First-principles data

Compound	System	Method	Remark	Overall activation energy with desorption included, taken as the largest climb from any state to a later one [eV]
hydroxylated α-cristobalite SiO₂(101) with 4.9 single silanols per nm²	etch step (*O)3SiF + HF(g) + H2O(g) → (*O)2SiF2 + *OH + H2O(g) (HF breaking the Si-O back bond, with H2O as the proton's relay), surface area of 1.63 nm² per cell	ωB97M-V//r2SCAN+rVV10	r2SCAN+rVV10 missed its lab check on barriers; a better way to the gas may need less; a lower path may exist	1.37